First-principles data

| crystal | system | method | remark | result |
|---|---|---|---|---|
| hydroxylated m-HfO₂(1̄11) with terminal and bridging OH coverages of 2.3 and 2.3 nm⁻² | N atom (in C4H13HfN2; bonded to 2 C and Hf) of the adsorbed product of the step O-Hf(NMe2)3* → O-HfH(NMe2)2* + MeN=CH2 (earlier: Hf(NMe2)4 binds at O-H and loses NMe2 as HNMe2), coverage 0.76 per nm² | HSE06 ΔSCF on r2SCAN+rVV10 geometries | not checked against measurements; the product may have lower forms | N 1s CLS vs. the N site with one Hf and 2 C as bonded neighbours in gas-phase TDMAHf -0.27 eV |
| α-cristobalite SiO2(101) with 4.9 single silanols per nm² | N atom (in C6H18N3Sn; bonded to 2 C and Sn; accepting an H bond from O; one of 2 alike) of the adsorbed product of the step O-H* + Sn(NMe2)4 → O-Sn(NMe2)3* + HNMe2, coverage 0.61 per nm² | r2SCAN ΔSCF on r2SCAN+rVV10 geometries | not checked against measurements; the product may have lower forms | N 1s CLS w.r.t. N coordinated to 2 C and 1 Sn in a free Sn(NMe2)4 molecule 1.32 eV; initial-state N 1s binding-energy shift vs. N bound to 2 C and Sn in gas-phase TDMASn 1.85 eV; final-state (screening) part of the N 1s shift (relative to N bonded to 2 C and Sn in gaseous Sn(NMe2)4) -0.53 eV |
| (0001)-oriented β-Si₃N₄ with surface concentrations of 6.0 × 10¹⁴ NH₂/cm² and 6.0 × 10¹⁴ NH/cm² | N atom (in C8H24N4Ta; bonded to 2 C and Ta; accepting an H bond from N; one of 4 alike) of the adsorbed product of the step N-H* + Ta(NMe2)5 → N-Ta(NMe2)4* + HNMe2, coverage 0.67 per nm² | HSE06 ΔSCF on r2SCAN+rVV10 geometries | not checked against measurements; the product may have lower forms | core-level N 1s binding-energy shift (relative to N bonded to 2 C and Ta in gaseous Ta(NMe2)5, the mean over its unlike such atoms) -1.23 eV |
| bare Ru(0001) | N atom (bonded to O, and to 3 Ru of the surface) of intact adsorbed NO, coverage 0.99 per nm² | RPBE ΔSCF on r2SCAN+rVV10 geometries | not checked against measurements | ΔBE(N 1s) vs. N bonded to 3 H in gas-phase NH₃, after adding the work function Φ of the adsorbate-free surface -0.85 eV |